Within optB88-vdW, orthorhombic AuGeLaZn2 (space group Imm2) (remark: doubtful: it includes the strain energy of another functional's geometry) is found to have a formation enthalpy of -0.5 eV/atom.

Within PBEsol, orthorhombic PtSiTa (space group Pnma) is found to have a formation enthalpy of -0.8 eV/atom.

Within PET-MAD-S 1.6 (machine-learned potential), orthorhombic AsAuCs2 (space group Cmcm) is found to have a G_VRH of 7.08 GPa, an E_Hill of 18.65 GPa, a ν_VRH of 0.316, an aggregate compressional wave velocity V_P of 2.097 km s⁻¹, a shear sound speed (polycrystalline) of 1.087 km s⁻¹ and an elastic-constant Debye temperature T_D of 108.5 K.

monoclinic Cs2F2H4K3Na (space group C2) was studied in r2SCAN+D4, where its formation enthalpy equals -1.1 eV/atom.

wurtzite boron phosphide (uniaxial [11-20] strain of -0.8%) was studied in PBEsol on HSE06 bands + spin-orbit coupling (remark: doubtful), where its isotropic average of the electron mobility at T = 300 K equals 3648 cm²/Vs, its electron mobility μ_e in the loading direction at T = 300 K equals 2948 cm²/Vs, its average μ_e perpendicular to the stress direction at T = 300 K equals 3999 cm²/Vs, its isotropically averaged hole mobility (T = 300 K) equals 2993 cm²/Vs and its 300 K mobility of holes averaged over directions perpendicular to the stress equals 2022 cm²/Vs. In the lab, unstrained BP (F-43m) shows a hole mobility of 70 cm²/(V s) (300 K). In the lab, unstrained BP (zincblende, F-43m) shows an electron mobility of 120 cm²/(V s) (300 K, drift mobility).

Cr3Si-type GeV3 (uniaxial [001] strain of -1.5%) was studied in HSE12s (remark: without LO-TO splitting), where its maximum zone-center phonon frequency (no LO-TO splitting) equals 330 1/cm.

Within LDA, rhombohedral Al2BGa2N5 (space group R3m) is found to have an electron effective mass of 0.42 m0.

Within rVV10, NbF4 (space group I4/mmm) (+1% uniaxial strain along [100]) is found to have a lowest zone-center optical phonon frequency (negative if imaginary) of 84.55 1/cm.

Within r2SCAN, monoclinic HgNa2SSe3Si (space group Cm) is found to have a formation enthalpy of -0.8 eV/atom.

spinel cadmium aluminate ([110]–[001] shear strain: +3%) was studied in MACE-MPA-0 (machine-learned potential), where its elastic strain energy equals 3.230 meV per atom and its shearing stress (τ) equals 3.196 GPa.

orthorhombic PdTi4Zn (space group Cmmm) was studied in LAK (remark: doubtful: the average over energy may be far from the value at the Fermi level itself, and can even change the other way), where its average DOS within approximately ±0.2 eV of the Fermi level equals 0.481 states/eV per atom.

Within PBEsol, cubic Al4Co3Ni (space group Im-3m) (remark: without LO-TO splitting) is found to have a maximum zone-center phonon frequency (no LO-TO splitting) of 386 1/cm.